formula; symmetry; system; theory; result
beta-MoGe2; #139; (001) in-plane biaxial strain of -0.5%; r²SCAN; "density of electronic states g(E) within roughly 0.2 eV on either side of the Fermi level 0.162 states/eV per atom; average Fermi velocity 4.183 10⁵ m/s; strain energy Es 1.059 meV/atom; average in-plane stress (σxx + σyy)/2 (tensile > 0) -2.056 GPa"
CuFeSeTe; #25; -; rev-vdW-DF2; "density of electronic states g(E) within roughly 0.2 eV on either side of the Fermi level 0.830 states/eV per atom; average Fermi velocity 2.525 10⁵ m/s; spin polarization near EF -23.99 %; highest spin moment of any atom 2.551 μB"